Task: estimate the HISS result for Pd on Hf's site in monoclinic HfO2 in P21/c (net spin 1 μB at charge -1 and 0 μB at charge -2, in a metastable form at charge -2) (remark: a lower electronic state was found; the host also self-traps holes; such barriers missed their lab check, and real ones can be far lower).
Answer: hole capture barrier E$_b$ (classical, CCD, initial charge state q = -2) 1.81 eV and non-radiative hole-capture barrier by Marcus theory, starting from charge state -2 1.47 eV